Calculated properties

We ran PBEsol on r2SCAN+rVV10 geometries on a free-standing ZrO2 slab (parent phase: non-polar orthorhombic Pbcn, orientation: (010), cation layers: 6) (H2O adsorbed on both surfaces at 2 per 26 Å² each, indexed to lattice parameters 5.0, 5.6 and 5.2 Å) (remark: not checked against measurements; the Pbcn crystal isn't quite a minimum; it may have no barrier to the lower form; sensitive to the arrangement of H; only metastable) and found that its abs(E_vac(top face) − E_vac(bottom face)) is 0.01 eV.